Relaxed structures from a DFT study of Sb on P's site at the P core of the 30° Shockley partial in InP (F-43m)

They can include metastable forms and reference structures, such as a clean host or a free molecule. Learned potentials proposed many of the starting structures, and made any amorphous part.

The defect in the dipole's cell (In288P287Sb), relaxed in r2SCAN:
576
Lattice="22.3452 -20.4671 0.9988 21.172 20.4671 -0.9253 0 0 16.707" pbc="T T T"
P 13.005 9.794 -0.409
In 27.551 7.216 -0.256
P 27.513 9.772 -0.255
In 15.435 10.636 -0.277
In 29.908 10.637 -0.338
P 17.903 6.393 -0.23
P 25.144 6.374 -0.197
In 20.321 7.231 -0.193
P 20.288 9.786 -0.208
In 22.701 10.63 -0.202
P 15.467 13.196 -0.249
P 22.7 13.186 -0.161
In 17.892 14.044 -0.171
In 25.105 14.035 -0.195
In 18.004 3.841 -0.142
In 25.222 3.819 -0.137
P 17.965 16.601 -0.076
P 25.13 16.59 -0.11
In 20.388 17.47 -0.054
In 15.871 0.439 0.036
In 22.942 0.415 0.022
In 27.996 -2.975 0.232
P 13.549 -0.525 0.197
In 13.562 -3.075 0.318
P 32.976 -3.738 0.366
In 11.179 -6.583 0.494
In 32.949 -6.317 0.48
P 11.23 -4.069 0.514
P 8.736 -7.289 0.625
In 6.347 -3.009 0.746
In 35.416 -2.926 0.848
P 6.391 -0.445 0.879
In 4.057 0.468 0.999
P 42.963 -0.44 1.102
In 40.568 0.423 1.168
P 35.619 -0.395 1.28
P 4.377 3.004 1.255
In 6.817 3.84 1.323
P 6.913 6.398 1.422
In 35.925 3.884 1.519
P 35.969 6.435 1.56
In 9.344 7.243 1.627
P 9.97 -0.663 1.66
P 11.888 2.919 1.748
P 33.52 3.126 1.689
In 31.147 7.283 1.704
P 31.131 9.829 1.734
In 11.795 10.68 1.661
In 14.301 3.829 1.845
P 14.244 6.385 1.76
P 28.763 6.385 1.827
In 16.671 7.229 1.847
P 16.653 9.787 1.821
In 26.313 10.624 1.84
In 28.829 3.825 1.887
P 21.529 6.378 1.903
In 23.94 7.224 1.893
P 23.905 9.78 1.884
In 19.074 10.633 1.879
P 19.091 13.191 1.92
P 26.304 13.18 1.879
In 21.506 14.044 1.937
P 31.263 -0.452 1.976
P 19.205 2.974 1.964
P 26.43 2.971 1.956
In 21.613 3.824 1.972
P 21.565 16.601 2.031
In 23.975 17.467 2.005
P 24.176 -0.44 2.107
In 19.354 0.424 2.137
In 26.576 0.417 2.069
In 21.93 -16.619 2.25
P 16.953 -0.43 2.191
In 12.232 0.403 2.16
P 19.526 -17.485 2.298
P 22.003 -14.061 2.335
In 24.417 -13.208 2.339
In 21.995 -6.391 2.338
P 21.929 -3.837 2.262
In 17.108 -2.984 2.305
In 24.342 -2.991 2.267
In 33.508 0.66 2.332
In 17.199 -13.197 2.398
P 17.203 -10.643 2.429
P 24.444 -10.649 2.369
In 19.609 -9.795 2.376
In 26.863 -9.801 2.413
P 19.585 -7.239 2.359
P 26.855 -7.243 2.381
P 14.721 -3.87 2.431
P 29.232 -3.833 2.353
In 31.653 -2.948 2.391
In 14.758 -6.423 2.459
In 29.276 -6.388 2.455
In 9.964 -3.123 2.5
P 31.719 -10.656 2.564
In 12.376 -9.829 2.572
P 12.36 -7.279 2.619
P 34.163 -7.213 2.597
In 7.532 -6.443 2.722
In 36.598 -6.396 2.826
P 7.557 -3.892 2.784
In 7.82 0.427 2.811
P 36.659 -3.838 2.919
In 39.105 -3.008 3.018
P 2.971 -0.441 3.106
P 39.37 -0.46 3.238
In 0.582 0.435 3.164
In 36.979 0.372 3.35
P 8.127 2.932 3.373
P 37.095 2.956 3.571
P 10.577 6.318 3.723
In 34.775 7.264 3.667
In 10.586 3.732 3.759
In 32.381 3.985 3.805
P 32.345 6.513 3.796
In 12.996 7.216 3.829
P 13.003 9.789 3.768
In 29.927 10.654 3.834
P 17.888 6.374 3.948
In 27.559 7.236 3.917
P 27.525 9.792 3.92
In 15.43 10.637 3.899
P 15.454 13.2 3.927
P 15.529 2.968 3.968
P 30.038 2.968 3.962
In 17.956 3.816 4.026
In 25.225 3.824 4.038
P 25.154 6.38 3.978
In 20.308 7.222 3.984
P 20.286 9.78 3.968
In 22.701 10.632 3.975
P 22.715 13.192 4.014
In 17.88 14.041 4.01
In 25.124 14.049 3.981
In 30.123 0.389 4.104
P 22.825 2.97 4.066
P 17.942 16.598 4.114
P 25.19 16.611 4.064
In 20.362 17.462 4.128
P 20.587 -0.439 4.21
P 27.732 -0.447 4.194
In 15.661 0.423 4.238
In 22.98 0.419 4.188
P 23.115 -17.474 4.34
In 25.529 -16.607 4.348
In 20.724 -2.991 4.348
In 18.312 -16.632 4.395
P 25.62 -14.051 4.434
In 20.793 -13.209 4.428
P 23.208 -7.241 4.433
P 18.323 -3.843 4.385
P 25.564 -3.843 4.374
In 27.983 -2.988 4.415
P 13.222 -0.441 4.382
P 18.388 -14.069 4.473
In 28.043 -13.199 4.499
P 20.812 -10.65 4.462
P 28.086 -10.637 4.514
In 16.005 -9.808 4.531
In 23.225 -9.798 4.453
P 15.982 -7.258 4.529
In 18.381 -6.398 4.452
In 25.626 -6.397 4.458
P 32.99 -3.725 4.54
In 13.479 -2.992 4.485
P 13.604 -10.661 4.628
In 30.51 -9.776 4.63
P 30.529 -7.207 4.566
In 11.118 -6.369 4.681
In 32.952 -6.307 4.656
P 11.063 -3.778 4.707
P 8.734 -7.26 4.801
In 6.432 -3.001 4.912
In 35.457 -2.969 5.02
P 6.733 -0.441 5.003
In 4.288 0.429 5.139
In 33.596 0.653 5.13
P 42.878 -0.446 5.293
In 40.489 0.426 5.373
P 4.435 2.985 5.41
P 35.842 -0.472 5.484
In 6.873 3.822 5.454
P 6.926 6.385 5.577
In 35.952 3.891 5.678
P 35.979 6.44 5.743
In 9.356 7.218 5.777
In 11.792 10.68 5.835
P 11.845 2.881 5.91
P 33.565 3.103 5.862
P 14.228 6.36 5.939
In 31.141 7.296 5.902
P 31.13 9.84 5.915
In 14.276 3.795 6.03
In 28.82 3.832 6.029
P 28.759 6.391 6
In 16.657 7.216 6.022
P 16.648 9.777 5.994
In 26.311 10.62 6.017
P 19.194 2.974 6.124
P 26.425 2.971 6.129
In 21.606 3.821 6.141
P 21.528 6.376 6.076
In 23.94 7.221 6.065
P 23.903 9.777 6.059
In 19.071 10.625 6.054
P 19.094 13.184 6.091
P 26.3 13.175 6.061
In 21.508 14.043 6.107
P 31.471 -0.379 6.179
P 21.572 16.601 6.195
In 23.981 17.476 6.16
P 16.969 -0.439 6.284
P 24.152 -0.445 6.3
In 19.364 0.424 6.268
In 26.541 0.418 6.27
In 21.906 -16.614 6.429
P 21.93 -3.841 6.449
P 19.502 -17.483 6.476
P 21.994 -14.057 6.512
In 24.405 -13.193 6.516
P 24.441 -10.636 6.546
P 19.586 -7.24 6.544
In 21.996 -6.395 6.52
P 14.714 -3.861 6.543
P 29.257 -3.803 6.527
In 17.105 -2.991 6.458
In 24.341 -2.994 6.45
In 17.208 -13.197 6.576
P 17.208 -10.644 6.613
In 19.613 -9.795 6.557
In 26.861 -9.787 6.591
P 26.863 -7.227 6.558
In 14.761 -6.417 6.611
In 29.285 -6.362 6.632
In 31.682 -2.902 6.567
In 12.104 0.401 6.577
P 31.723 -10.674 6.729
In 12.378 -9.829 6.708
P 12.363 -7.281 6.708
P 34.16 -7.214 6.773
In 7.528 -6.452 6.91
In 9.927 -3.103 6.931
In 36.595 -6.401 7.016
P 7.528 -3.905 7.003
P 36.646 -3.845 7.127
In 39.085 -2.995 7.208
P 3 -0.428 7.19
In 7.679 0.45 7.232
In 0.604 0.435 7.278
P 39.311 -0.444 7.464
In 36.919 0.452 7.606
P 8.079 2.972 7.569
P 9.929 -0.626 7.752
P 37.097 3.006 7.763
In 34.763 7.276 7.843
In 10.554 3.753 7.899
P 10.567 6.333 7.894
P 13.004 9.793 7.943
In 32.367 3.902 7.953
P 32.354 6.456 7.962
In 12.992 7.221 8.002
In 29.91 10.642 8.015
P 15.558 2.975 8.14
P 30.001 3.002 8.128
P 17.896 6.388 8.122
In 27.552 7.219 8.097
P 20.285 9.782 8.145
P 27.515 9.776 8.098
In 15.434 10.632 8.075
P 15.466 13.193 8.103
In 30.179 0.455 8.209
P 22.823 2.967 8.236
In 17.972 3.836 8.193
In 25.227 3.82 8.214
P 25.146 6.375 8.156
In 20.316 7.227 8.159
In 22.699 10.628 8.151
P 22.699 13.185 8.192
In 17.891 14.042 8.182
In 25.105 14.035 8.158
P 25.129 16.591 8.243
P 27.785 -0.43 8.343
P 17.965 16.599 8.277
In 20.388 17.469 8.3
P 20.54 -0.435 8.39
In 15.86 0.44 8.39
In 22.943 0.414 8.374
P 23.123 -17.475 8.497
In 25.538 -16.608 8.487
In 20.707 -2.987 8.522
P 13.522 -0.48 8.509
In 18.325 -16.622 8.585
P 25.623 -14.052 8.593
In 20.797 -13.205 8.611
P 20.819 -10.647 8.642
In 23.23 -9.795 8.636
P 23.216 -7.239 8.613
In 18.367 -6.394 8.629
In 25.633 -6.39 8.636
P 18.301 -3.837 8.559
P 25.578 -3.835 8.552
In 27.997 -2.974 8.588
P 18.392 -14.062 8.656
In 28.049 -13.208 8.655
P 28.086 -10.644 8.683
In 15.989 -9.806 8.704
P 15.963 -7.251 8.698
P 30.525 -7.21 8.737
P 32.975 -3.736 8.719
In 13.552 -3.037 8.653
P 13.577 -10.634 8.804
In 30.508 -9.779 8.79
In 11.179 -6.569 8.846
In 32.948 -6.314 8.833
P 11.229 -4.051 8.861
P 8.739 -7.282 8.979
In 6.345 -3.006 9.096
In 35.416 -2.925 9.202
P 6.387 -0.443 9.224
In 4.053 0.47 9.346
P 42.963 -0.441 9.457
In 40.568 0.423 9.523
P 35.62 -0.395 9.634
P 4.375 3.008 9.585
In 6.812 3.849 9.624
P 6.911 6.405 9.758
In 35.925 3.883 9.874
P 35.97 6.434 9.914
In 9.341 7.253 9.937
P 9.971 -0.638 9.996
P 11.891 2.919 10.004
P 33.521 3.126 10.044
In 11.796 10.683 10.011
P 14.246 6.387 10.107
In 31.147 7.284 10.057
P 31.131 9.83 10.086
In 14.302 3.832 10.193
In 28.829 3.826 10.241
P 28.763 6.386 10.18
In 16.675 7.23 10.202
In 23.941 7.225 10.244
P 16.655 9.787 10.175
P 23.907 9.782 10.235
In 19.076 10.634 10.233
In 26.314 10.627 10.193
P 26.307 13.184 10.231
P 31.263 -0.452 10.331
P 19.209 2.973 10.288
P 26.43 2.971 10.309
In 21.615 3.824 10.313
P 21.531 6.379 10.253
P 19.093 13.192 10.273
In 21.507 14.045 10.29
In 26.576 0.418 10.423
P 21.567 16.603 10.384
In 23.977 17.47 10.358
P 16.953 -0.432 10.537
P 24.176 -0.44 10.461
In 12.237 0.411 10.513
In 19.353 0.424 10.483
In 21.931 -16.619 10.605
P 21.93 -3.837 10.617
In 24.343 -2.99 10.623
P 19.527 -17.485 10.654
P 22.003 -14.061 10.689
In 24.417 -13.208 10.692
P 24.444 -10.649 10.724
In 19.61 -9.795 10.731
P 19.585 -7.239 10.714
P 26.855 -7.243 10.736
In 21.996 -6.391 10.693
P 29.232 -3.833 10.708
In 17.109 -2.986 10.652
In 31.653 -2.948 10.745
In 33.508 0.66 10.686
In 17.2 -13.197 10.753
P 17.204 -10.643 10.783
In 26.863 -9.801 10.766
In 14.76 -6.427 10.798
In 29.276 -6.388 10.811
P 14.724 -3.875 10.75
In 9.965 -3.105 10.846
P 31.719 -10.649 10.897
In 12.376 -9.825 10.923
P 34.164 -7.211 10.949
P 12.359 -7.275 10.968
In 7.534 -6.435 11.075
P 7.56 -3.883 11.135
In 36.599 -6.394 11.178
In 7.816 0.429 11.152
P 36.659 -3.837 11.272
In 39.106 -3.008 11.371
P 2.977 -0.437 11.459
In 0.587 0.436 11.518
P 39.371 -0.46 11.592
In 36.98 0.373 11.704
P 8.057 2.944 11.69
P 37.097 2.957 11.926
In 10.472 3.808 11.898
P 10.565 6.369 12.04
In 34.774 7.264 12.02
P 32.344 6.513 12.149
P 13.006 9.794 12.12
In 32.38 3.985 12.159
In 13.006 7.22 12.175
In 29.926 10.653 12.186
P 15.579 2.967 12.292
P 30.036 2.967 12.316
P 17.898 6.378 12.301
P 25.153 6.38 12.33
In 20.316 7.227 12.336
In 27.558 7.235 12.27
P 20.291 9.785 12.321
P 27.525 9.791 12.273
In 15.432 10.644 12.251
In 22.705 10.636 12.327
P 15.456 13.205 12.28
In 25.127 14.054 12.334
P 22.821 2.972 12.414
In 17.994 3.819 12.36
In 25.222 3.824 12.389
P 22.718 13.196 12.367
In 17.882 14.045 12.363
P 25.193 16.616 12.417
P 27.731 -0.449 12.549
In 22.978 0.42 12.54
In 30.122 0.388 12.458
P 17.945 16.601 12.467
In 20.365 17.465 12.481
P 20.584 -0.437 12.56
In 15.667 0.418 12.59
P 23.125 -17.473 12.691
In 25.542 -16.608 12.694
P 18.32 -3.843 12.736
P 25.564 -3.844 12.73
In 20.721 -2.989 12.7
P 13.245 -0.487 12.714
In 18.315 -16.631 12.751
P 18.389 -14.068 12.828
P 25.625 -14.052 12.785
In 20.795 -13.209 12.784
In 28.049 -13.202 12.845
P 20.812 -10.649 12.817
In 23.226 -9.799 12.809
P 23.208 -7.242 12.789
In 18.379 -6.397 12.804
In 25.626 -6.399 12.814
In 13.494 -3.027 12.814
In 27.983 -2.99 12.771
P 28.089 -10.641 12.866
In 16.003 -9.807 12.883
P 15.979 -7.256 12.876
P 30.532 -7.214 12.918
P 32.99 -3.726 12.894
P 13.603 -10.66 12.979
In 30.516 -9.786 12.979
In 11.115 -6.367 13.031
In 32.953 -6.308 13.009
P 11.063 -3.776 13.055
P 8.732 -7.261 13.153
In 6.437 -2.995 13.265
In 35.457 -2.969 13.373
P 6.746 -0.433 13.358
In 4.297 0.43 13.494
In 33.595 0.653 13.484
P 42.883 -0.443 13.646
In 40.492 0.427 13.726
P 35.841 -0.472 13.837
P 4.437 2.985 13.765
In 6.871 3.828 13.822
P 6.926 6.388 13.932
In 35.952 3.892 14.031
P 35.978 6.441 14.096
In 9.356 7.212 14.132
Sb 11.82 2.88 14.208
P 33.565 3.103 14.216
In 11.795 10.679 14.189
P 14.261 6.404 14.292
In 31.14 7.295 14.255
P 16.662 9.803 14.347
P 31.128 9.838 14.268
In 28.816 3.831 14.382
In 14.441 3.853 14.384
P 21.53 6.377 14.43
P 28.757 6.39 14.353
In 16.684 7.25 14.375
In 23.941 7.22 14.419
P 23.902 9.776 14.412
In 19.084 10.64 14.407
In 26.31 10.616 14.37
P 19.1 13.196 14.444
P 26.294 13.169 14.414
P 31.47 -0.38 14.533
P 19.201 2.977 14.479
P 26.42 2.971 14.483
In 21.611 3.822 14.495
In 21.514 14.049 14.461
P 21.577 16.607 14.548
In 23.986 17.48 14.515
P 16.973 -0.441 14.636
In 19.367 0.426 14.622
In 26.538 0.417 14.624
P 24.148 -0.444 14.653
P 19.509 -17.482 14.83
In 21.916 -16.615 14.783
P 21.925 -3.839 14.803
In 17.102 -2.994 14.812
In 24.338 -2.993 14.804
P 21.999 -14.057 14.866
In 17.207 -13.193 14.929
In 24.412 -13.197 14.871
P 24.445 -10.64 14.9
In 19.611 -9.793 14.911
In 26.867 -9.793 14.946
P 19.582 -7.238 14.898
P 26.866 -7.233 14.912
In 21.993 -6.393 14.874
P 14.713 -3.87 14.895
P 29.259 -3.81 14.881
In 31.682 -2.904 14.921
P 17.205 -10.64 14.968
In 14.761 -6.423 14.964
In 29.289 -6.371 14.986
In 12.12 0.223 14.957
P 31.727 -10.679 15.083
In 12.376 -9.831 15.059
P 12.361 -7.283 15.058
P 34.161 -7.215 15.127
In 7.522 -6.465 15.262
In 9.916 -3.14 15.29
In 36.595 -6.4 15.369
P 7.515 -3.92 15.356
P 36.647 -3.843 15.48
P 3.007 -0.425 15.545
In 39.085 -2.993 15.561
In 0.609 0.436 15.633
In 7.688 0.449 15.597
P 39.311 -0.442 15.816
In 36.919 0.452 15.959
P 8.043 2.974 15.958
P 9.912 -0.677 16.129
P 37.098 3.007 16.116
In 34.761 7.277 16.196
In 32.365 3.902 16.306
P 10.557 6.365 16.278
P 32.353 6.455 16.315
In 10.477 3.797 16.413
In 12.998 7.219 16.361
P 15.6 2.978 16.522
P 29.999 3.001 16.481
In 30.178 0.454 16.562
P 22.817 2.968 16.597
P 20.537 -0.433 16.747
P 27.784 -0.432 16.695
P 23.131 -17.474 16.855
In 18.327 -16.621 16.936
In 25.55 -16.612 16.852
P 18.296 -3.835 16.916
P 25.577 -3.836 16.904
In 20.703 -2.985 16.877
P 18.393 -14.061 17.008
P 25.629 -14.055 16.951
In 20.798 -13.205 16.963
In 28.056 -13.216 17.02
P 28.09 -10.651 17.04
P 20.819 -10.647 16.994
In 23.231 -9.796 16.987
P 23.215 -7.239 16.964
In 18.364 -6.392 16.984
In 25.633 -6.391 16.988
In 15.986 -9.802 17.061
P 15.958 -7.246 17.059
P 30.528 -7.22 17.094
P 13.575 -10.633 17.157
In 30.515 -9.792 17.151
